DFT results

Task: estimate the PBEsol result for the (100) surface of PuCu2Si2 in I4/mmm (5.9 Å film) (remark: not the ground state).
Answer: work function Φ 4.05 eV

Q: What does PBEsol give for a slab cut parallel to the (110) plane of CuPdSr2As4 (around 8 Å in thickness, indices relative to the ordered structure's axes, outermost Pd exchanged for Co)?
A: The work function Φ is 3.75 eV.

Task: estimate the r²SCAN+rVV10 result for SnNbHf (0 0 1) in I4/mmm (22.7 Å slab).
Answer: work function Φ 3.85 eV

Q: What does PBEsol give for Cu2ScSi (0 0 1) in Cmcm (9.5 Å slab)?
A: The work function Φ is 4.06 eV.

Task: estimate the PBEsol result for NiFe2Mn (11-20) in P3m1 (4.9 Å slab) (remark: doubtful).
Answer: work function Φ 4.16 eV

Task: estimate the r²SCAN result for ordered NbW0.5Mo1.5 (0 1 0) in Cmmm (13.5 Å slab).
Answer: work function Φ 4.52 eV

Q: What does r²SCAN give for Ga3Sr2 (0 0 1) in Cmcm (8.6 Å slab)?
A: The work function Φ is 3.06 eV.

Q: What does WC give for ordered LaAgSi0.5Sn0.5 (11-20) in P3m1 (9.3 Å slab) (remark: doubtful)?
A: The work function Φ is 3.52 eV.

Q: What does HSEsol give for In3Cu (0 1 0) in P21/m (11.8 Å slab)?
A: The work function Φ is 4.08 eV.

Q: What does HSE06 give for Ni6Fe5Ge (0 0 1) in Immm (5.2 Å slab) (remark: doubtful)?
A: The work function Φ is 4.36 eV.

Q: What does HISS give for the (110) surface of MgLaCuZn in F-43m (4.9 Å film)?
A: The work function Φ is 2.87 eV.

Q: What does HSE06 give for a slab cut parallel to the (001) plane of Sn2Sr5 (t ≈ 8 Å, outermost Sn atoms replaced with Al) (remark: doubtful: this k-mesh is coarse for a metal)?
A: The work function Φ is 2.86 eV.

Task: estimate the PBEsol result for substitutional thallium on the tin site (Tl(Sn)) in a sheet of SnPS3 (dopant: Tl, 16.7%).
Answer: work function Φ 5.57 eV

Task: estimate the HSE06 result for MoW2Nb (0 1 0) in Immm (9.0 Å slab).
Answer: work function Φ 4.63 eV

Q: What does PBEsol give for a slab cut parallel to the (001) plane of Mn6MoTi5 (~12 Å thick ({110} of the parent cubic lattice), outermost Ti replaced by Hf)?
A: The work function Φ is 4.34 eV.

Task: estimate the r²SCAN result for the (11-20) surface of SrZrPI in R3m (6.1 Å film).
Answer: work function Φ 2.36 eV

Q: What does r²SCAN+SOC give for Sn2IrLa6 (10-10) in P-62m (22.0 Å slab)?
A: The work function Φ is 2.52 eV.

Task: estimate the LDA result for a free-standing 2D crystal of Ni2PTe2 in P63/mmc (2L) (remark: doubtful).
Answer: work function Φ 4.52 eV

Task: estimate the BEEF-vdW result for Ni6SbTe2 (1 0 0) in I4mm (7.5 Å slab).
Answer: work function Φ 4.74 eV

Task: estimate the r²SCAN result for the (010) surface of Y2Rh2In in Immm (5.8 Å film).
Answer: work function Φ 3.76 eV

Q: What does r²SCAN+SOC give for MoN2 (11-20) in P-6m2 (14.4 Å slab)?
A: The work function Φ is 3.22 eV.

Task: estimate the HSE06 result for Zn2SnCdTe4 (1 0 0) in C2/m (6.8 Å slab).
Answer: work function Φ 4.77 eV

Task: estimate the HSE06 result for Al3MnSc3Si2 (10-10) in P-62m (5.7 Å slab) (remark: not the ground state).
Answer: work function Φ 3.54 eV

Task: estimate the HSE06 result for CrAg2O2 (10-10) in P-3m1 (5.0 Å slab).
Answer: work function Φ 4.96 eV

Task: estimate the r²SCAN result for Hf2Mg3 (11-20) in R-3m (6.3 Å slab).
Answer: work function Φ 3.32 eV

Q: What does PBEsol give for a slab cut parallel to the (010) plane of Ir2CaB2 (t ≈ 9 Å, outermost Ca atoms replaced with Sr)?
A: The work function Φ is 4.02 eV.

Q: What does r²SCAN give for SnAgPd2 (1 1 0) in Fm-3m (6.8 Å slab)?
A: The work function Φ is 4.61 eV.

Q: What does r²SCAN give for Pd3Co2 (10-11) in R-3m (6.9 Å slab)?
A: The work function Φ is 4.82 eV.

Q: What does r²SCAN give for ordered Ba0.5Sr1.5Zn (1 1 0) in P4mm (11.1 Å slab)?
A: The work function Φ is 2.62 eV.

Q: What does PBEsol give for Al3CuCo2 (1 0 1) in P4/mmm (10.8 Å slab)?
A: The work function Φ is 4.25 eV.

Task: estimate the r²SCAN+D3(BJ) result for a sheet of NbW3S7Se in Cm (1 layer) (remark: doubtful).
Answer: work function Φ 5.89 eV

Q: What does PBEsol give for RuCr2V3 (1 1 0) in P4/mmm (6.2 Å slab)?
A: The work function Φ is 4.88 eV.